Computed values

crystal	space group	method	ΔEf [eV atom⁻¹]
trigonal CaMgPd2Si2	P-3m1, trigonal	PET-OMAD-S (machine-learned potential)	-0.72